DFT results

* (22-43) twin in WC-type TaN: DFT (r2SCAN) (remark: not checked against measurements; the cut leaves faces that lie above the crystal's plain ones) interfacial work of separation 4.03 J/m²
* (41-52) twin in WC-type MoP: DFT-PBEsol (remark: not checked against measurements) interfacial work of separation 3.28 J/m²
* the CsCl-type IrAl(110) / 7.9 Cl atoms per nm² / CsCl-type IrAl(110) junction, listed from the bottom up, close-packed rows parallel: DFT (r2SCAN) (remark: this method missed its lab check; an idealized interface) smallest work of separation among the possible fracture planes 0.29 J/m²
* the Σ33 (714)[11-2] symmetric tilt grain boundary in CsCl-type RuAl: DFT-PBEsol (remark: not checked against measurements; the work of separation may be too high) interfacial work of separation 3.87 J/m²